{"formula": "Sr2ZrTiO6", "sg": "P4mm", "xc": "DFT (PBE)", "ε(0)": 60}
{"formula": "InGaScAlO6", "sg": "Cm", "xc": "DFT (PBE)", "ε(0)": 14}